DFT results

trigonal Zr3AlCN (space group P-3m1) by DFT-PBEsol -> electrical resistivity at 300 K 70 micro-ohm cm